DFT results

AlCoCrIr [F-43m, cubic]
functional: r²SCAN
unscreened plasma frequency: 2.28 eV
root-mean-square Fermi velocity: 2.83 ×10⁵ m/s
ρλ: 28.7 ×10⁻¹⁶ Ω m²
spin polarization P of the electric current: 100 %

Co2FeNSn [P4/mmm, tetragonal]
functional: r²SCAN
formation energy per atom: 0.08 eV/atom

ZrNiCuGa [F-43m]
functional: r²SCAN
calculated E_gap: 0.00 eV

PtSb2Y5 [Pnma, orthorhombic]
functional: r2SCAN+rVV10
total spin magnetization with SOC: 1.13 μB per formula unit